Ba3SiO5 (I4/mcm) by r2SCAN -> energy of formation -3.2 eV per atom
ZnBe15Se8S8 (Fmm2) by r²SCANh -> energy of formation -1.1 eV per atom
Sc3As2S (P-3m1) by r2SCAN -> energy of formation -1.8 eV per atom
Zr5Sn3C (P63/mcm) by r²SCAN+rVV10 -> energy of formation -0.8 eV per atom